Q: What does DFT (r2SCAN) give for the (010) surface of Y2Cu2O5 [Pnma] (ending in Y over 2 O)?
A: The outer atoms move out from slab middle (Y) is -0.71 Å.

Task: estimate the DFT (r2SCAN) result for the (10-11) surface of Ba3Mn2WO9 [P-3m1] (ending in half a plane of BaO over MnO2).
Answer: outer atoms move out from slab middle (Ba) -0.01 Å and outer atoms move out from slab middle (O) 0.37 Å

Task: estimate the DFT (r2SCAN) result for the (100) surface of La3Si2 [P4/mbm] (ending in La over Si).
Answer: outer atoms move out from slab middle (La) -0.09 Å

Q: What does DFT (r2SCAN) give for a (101)-oriented intermetallic Y5Cu3 surface [P4/mmm] (half a layer of Cu termination above Cu and Y)?
A: The outer atoms move out from slab middle (Cu) is -0.46 Å.

Task: estimate the DFT (r2SCAN) result for a (001)-oriented intermetallic LaPtZn3 surface [Cmcm] (half a layer of Zn termination above LaPtZn).
Answer: outer atoms move out from slab middle (Zn) -0.31 Å

Task: estimate the r2SCAN+rVV10 result for the (100) surface of CH3CoNa3O7P2 [P21/m] (ending in O (out of PO) over 2 H, C, P (out of PO) and Na).
Answer: outer atoms move out from slab middle (O) 0.07 Å

Task: estimate the DFT (r2SCAN) result for the (010) surface of Sc2Zn3 [Cmcm] (ending in Sc over Zn).
Answer: outer atoms move out from slab middle (Sc) -0.12 Å

Q: What does DFT (r2SCAN) give for a (110) slab of manganese rhodium germanide MnRhGe [Ima2] (half a layer of Rh termination above Mn)?
A: The outer atoms move out from slab middle (Rh) is -0.44 Å.

Task: estimate the r2SCAN+rVV10 result for a (001)-oriented BiSbSe3 surface [Pnma] (Se termination above Sb).
Answer: outer atoms move out from slab middle (Se) 0.02 Å

Task: estimate the DFT (r2SCAN) result for a (103) slab of barium lutetium oxide Ba3Lu2O6 [I4/mmm] (Ba termination above 2 O).
Answer: outer atoms move out from slab middle (Ba) -0.39 Å

Task: estimate the DFT (r2SCAN) result for a (100)-oriented NaPTeO5 surface [P-1] (TeO2 termination above O).
Answer: outer atoms move out from slab middle (Te) -0.12 Å and outer atoms move out from slab middle (O) -0.10 Å

Task: estimate the DFT (r2SCAN) result for the (112) surface of SrNi2Si2 [Cmcm] (ending in Si over Sr).
Answer: outer atoms move out from slab middle (Si) -0.12 Å